r2SCAN+rVV10 gives Sr4LaTe5 (space group I4/m) a shear modulus G of 25 GPa and an E-modulus of 61 GPa.
r2SCAN predicts that monoclinic SrAsP2 (space group C2/m) has a mass density of 3.99 g/cm^3, a cohesive energy of 3.59 eV atom⁻¹ and a density of states at the Fermi level of 0.026 per eV per atom.
r2SCAN gives a (110) slab of orthorhombic ordered Sc0.5Ga0.5N (space group Pmc2_1) an ionization potential (IP) of 4.6 eV.
r2SCAN+rVV10 predicts that La5Te4I (space group R-3m) has a mass density of 6.56 g/cm^3, an E_hull (compound itself excluded from the hull) of 29 meV atom⁻¹, a cohesive energy of 4.96 eV atom⁻¹ and a density of states at the Fermi level of 0.65 per eV per atom.
r2SCAN, from the optical spectrum predicts that Zr2Si (space group I4/mcm) has a plasma frequency ωp of the free electrons of 3.60 eV.
r2SCAN gives Rh8Zn5B4 (space group Cmmm) a volume per atom of 12 Å³ per atom.
r2SCAN gives DyRuGa3 (space group Pm-3m) an ωp,mid/ωp,max (principal values) of 1, a total solar absorptance of a smooth, flat surface of 46 %, a T_vis (daylight, 10 nm thick film) of 20 %, a negative of the ratio of the real to the imaginary part of the permittivity at 300 nm of 0.00, an optical reflectivity at a wavelength of 300 nm of 47 % and a difference in reflectivity between polarization directions at a wavelength of 300 nm of 0 points.
G0W0 with spin-orbit coupling predicts that orthorhombic ZrSnO4 (space group Cmmm) has a calculated electronic band gap of 4.4 eV.
HSE06 gives orthorhombic Sn2MoO6 (space group Cmmm) a calculated electronic band gap of 1.9 eV.
AMSET without the carriers' screening of phonons (r2SCAN's bands fitted to HSE06's, with spin-orbit coupling) gives ZnGeAsP (space group Cc) (temperature: 300, bands: hse06, carriers: holes, doping: 19) a hole mobility at room temperature (AMSET) of 593 cm² V⁻¹ s⁻¹, a hole mobility μh at room temperature along the second-highest-mobility axis (AMSET) of 486 cm² V⁻¹ s⁻¹, a ratio of POP to total scattering rate for holes in the pristine crystal at room temperature of 90 %, a Fröhlich scattering rate for holes in the pristine material at room temperature of 7.1 per ps, a μh (p = 10¹⁹ cm⁻³, 300 K, AMSET) of 167 cm² V⁻¹ s⁻¹ and an AMSET electrical conductivity at room temperature for a hole concentration of 10¹⁹ cm⁻³ of 268 S/cm.
r2SCAN predicts that rhombohedral MnPd12Cu6 (space group R-3) (remark: the magnetic order is undecided) has a total magnetic moment per atom of 0.3 Bohr magnetons per atom.
HSE06 with spin-orbit coupling predicts that ilmenite NaSbO3 (space group R-3) has an n-side electron DOS mass of 0.42 m_e and a calculated offset of the lowest direct gap above the band gap of 0.16 eV.
PBEsol predicts that orthorhombic DyMoC2 (space group Pnma) has a shear modulus G of 115 GPa and an E-modulus of 293 GPa.
r2SCAN+rVV10 gives a (100) slab of monoclinic Sr7W4O19 (space group C2/m) an ionization potential (IP) of 6.2 eV.
r2SCAN gives inverse trirutile Cr2WO6 a compression modulus of 233 GPa.
r2SCAN predicts that orthorhombic CdZn2Te3 (space group Imm2) (temperature: 300) has a c-axis phonon thermal conductivity κph at room temperature (Boltzmann transport equation, r²SCAN meta-GGA) of 6.80 W/m·K.